At the r2SCAN level, AlInY2 (P4/mmm, No. 123) shows an unscreened plasma energy of the conduction electrons of 3.54 eV, a lowest of the three principal unscreened plasma energies of 3.33 eV, an energy of the lowest plasmon mode of 12.90 eV, a −ε1/ε2 at 633 nm of 0.15, a fraction of incident sunlight absorbed by an opaque specimen of 40 % and a daylight transmittance of a 10 nm film of 18 %.